Computed values

Within detailed balance with unit sticking on optB88-vdW//rev-vdW-DF2, Al(N(CH$_{3}$)$_{2}$)F$_{2}$/NiAl(100) (Al-terminated) (remark: the same calculation in rev-vdW-DF2 missed its lab check on binding energies) is found to have a log10 of the desorption rate constant in s⁻¹ at 200 °C of -14.8, a log10 of the desorption rate constant in s⁻¹ at 300 °C of -9.1 and a log10 of the desorption rate constant in s⁻¹ at 400 °C of -5.1.

Al(hfac)Cl2 adsorbed on Al/Cu-terminated θ-CuAl2(101) (hfac: hexafluoroacetylacetonate) was studied in detailed balance with unit sticking on r2SCAN+rVV10//rev-vdW-DF2 (remark: the same calculation in rev-vdW-DF2 missed its lab check on binding energies; the surface itself rearranges), where its log10 of the desorption rate constant in s⁻¹ at 200 °C equals 0.5, its log10 of the desorption rate constant in s⁻¹ at 300 °C equals 3.6 and its log10 of the desorption rate constant in s⁻¹ at 400 °C equals 5.8.